DFT results

r²SCAN+rVV10 run on amorphous Ta₃N₅ network, reaction Ta-N + NH3 → Ta-NH2 + H-N of one molecule with one Ta-N bond, at one 2.04 Å bond picked as typical, with the attacked Ta bonded to 6 N, and the leaving N to 4 Ta at angles of 99°, 112° and 127° to the bond, at the transition state (remark: a learned potential made the glass; other bonds change too; the attacked bond doesn't fully break) finished: imaginary wavenumber with the rest of the glass held still = 916 cm-1, distance from the attacked Ta to the leaving N = 2.16 Å, distance from the attacked Ta to the molecule's N = 2.52 Å, distance from the molecule's N to the transferred H = 1.40 Å, distance from the leaving N to the transferred H = 1.19 Å